| formula | space group | case | method | remark | result |
|---|---|---|---|---|---|
| beta-gallium(III) oxide | - | C_O-C_O complex, charge +1, spin 1/2, on the O site with 3 Ga at a mean 1.91 Å and the O site with 3 Ga at a mean 1.91 Å, about Ci symmetry, nucleus: O with 3 Ga at 1.83 to 1.92 Å, 2.9 Å from the atom with the most spin, mean of 2 alike | DD-PBE0 on HSE06 geometries | - | ¹⁷O isotropic hyperfine coupling constant -7.04 MHz; ¹⁷O dipolar hyperfine coupling T (A∥ = a_iso + 2T) -2.19 MHz; ¹⁷O quadrupolar coupling constant C_Q 6.52 MHz; atomic spin population (Voronoi partitioning) 0.011 electrons |
| clean (001)-oriented C54 TiSi2 surface | - | surface Si atom (bonded to Si and 4 Ti, and to W of the adsorbate; level with the adsorbate-free surface's top heavy atom) beside intact adsorbed W(NtBu)2(NMe2)2, θ = 0.64 nm⁻² | RPBE ΔSCF on r²SCAN+rVV10 geometries | its lab check passed, but had no case like this; the thin slab distorts; the surface is metastable, as it has a lower form; partly dissociated, with a bond stretched by over 18%; a bond of the surface opens | E_B(Si 2p3/2) (E_F = 0, calibrated to one experimental line) 99.09 eV; silicon 2p3/2 core-electron binding energy shift (ΔCEBE) from the same level in the substrate 0.01 eV |
| bare anatase-phase TiO2 (101) substrate | - | F atom (bonded to H, and to Ti of the surface; donating an H bond to O) of intact adsorbed HF, θ = 0.86 nm⁻² | HSE06 ΔSCF on r²SCAN+rVV10 geometries | not checked against measurements | F 1s BE shift (reference: F attached to H in HF vapor) -1.74 eV |
| first activated complex in the rupture of the Sn-O bond of the SnO2 model cluster SnF3-OSn(OH)3 by the F⁻ anion in aqueous medium | - | 3 further explicit waters, etchant at 1 mol/L, a path on which the metal first binds the new group; at this point: Sn-F forms and H transfer | ωB97M-V/SMD//B3LYP-D4 | - | Wiberg bond order between the central Sn and the leaving O 0.54; IAO partial charge of the central Sn 2.11 e; IAO atomic charge on the departing O atom -0.84 e; Wiberg index of the developing Sn···F bond 0.04 |
| surface-hydroxylated m-HfO2(-111) (2.3 OH_t and 2.3 OH_br per nm²) | - | N atom (in C4H13N2OSn; bonded to 2 C and Sn) of the adsorbed product of the step O-Sn(NMe2)3* + H2O → O-Sn(NMe2)2(OH)* + HNMe2 (earlier: Sn(NMe2)4 binds at O-H and loses NMe2 as HNMe2), θ = 0.76 nm⁻² | r²SCAN ΔSCF on r²SCAN+rVV10 geometries | not checked against measurements; the product may have lower forms | N 1s BE shift vs. N bonded to 2 C and Sn in Sn(NMe2)4(g) -0.13 eV; initial-state N 1s binding-energy shift vs. N bound to 2 C and Sn in gas-phase TDMASn 0.69 eV; core-hole screening contribution to the nitrogen 1s shift relative to N bonded to 2 C and Sn in gaseous Sn(NMe2)4 -0.82 eV |
| Al diffusion along the coincidence interface of Ru(0001) with Si-terminated 3C-SiC(111) | - | 4:3 coincidence cell, rotation angle 30°, SiC strained by 1.4% and 1.4% | r²SCAN | this method missed its lab check; an idealized interface; metastable, as the host can rebuild around the defect | activation energy difference relative to bulk diffusion, along the easiest direction -0.96 eV; ΔQ + E_seg for the direction of lowest activation energy, with ΔQ = Q_gb − Q_bulk -1.56 eV |
| amorphous In-Ga-O with In:Ga = 2:1 | - | O atom (bonded to 2 In and 1 Ga at 1.91 to 2.12 Å), quenched structure 5, no defects | LAK on r²SCAN geometries | such values missed their lab check; a learned potential made the glass | NQCC C_Q for ¹⁷O 2.71 MHz |
| wurtzite zinc(II) oxide | P6_3mc | Pt_Zn defect, charge -1, spin 1/2, about Cs symmetry, nucleus: Pt with 3 O at 2.04 to 2.29 Å and 2 Zn at 2.67 to 2.68 Å, part of the defect and with the most spin | HSE | - | atomic spin population (Voronoi partitioning) 0.611 electrons; s-orbital spin population in the atom's PAW sphere 0.044 electrons; integrated p spin density inside the atomic PAW sphere 0.007 electrons; d-orbital spin population in the atom's PAW sphere 0.466 electrons |
| diamond (carbon) | - | Al_C-Mg_C complex, charge +1, spin 1, about C3v symmetry, nucleus: C with 4 C at 1.53 to 1.54 Å, 2.39 Å from the atom with the most spin, mean of 6 alike | r²SCAN on HSE06 geometries | in a test radical the isotropic part was over 25% off the all-electron value | isotropic ¹³C hyperfine coupling constant 12.2 MHz; dipolar ¹³C hyperfine coupling constant T (A∥ = a_iso + 2T) 2.46 MHz |
| hydroxylated α-Al2O3(1-102), with 4.1 terminal OH and 4.1 bridging OH per nm², after adsorbing 3.3 HF per nm² | - | 1.22 nm² cell | r²SCAN+rVV10 | from a provisional projection; the starting surface has a lower form | mean ICOHP of the intact Al–O back bonds before modification, for surface Al bonded to 1 F of the added atoms -4.15 eV; post-modification mean ICOHP of surviving back bonds to O at surface Al bonded to 1 added F -4.58 eV |
| zinc-blende SiGe | F-43m | B on Ge's site next to P on Ge's site, an ordered alloy, charge 0, Cs symmetry, local vibrational mode: the 2nd highest of 10 | PBEsol at r²SCAN's lattice | - | harmonic vibrational frequency (64-site supercell, single k-point) 605 cm⁻¹ |
| fivefold site on the (01-12) surface of GaF3 | - | reaction Ga(tfac)3* → Ga vacancy + Ga(tfac)3(g) (tfac = trifluoroacetylacetonate) at a top Ga atom (originally bonded to 5 F), 2.01 nm² surface cell | HSE06-D3(BJ)//r²SCAN+rVV10 | not checked against measurements; a state may be metastable | energy to desorb the etch product 2.22 eV |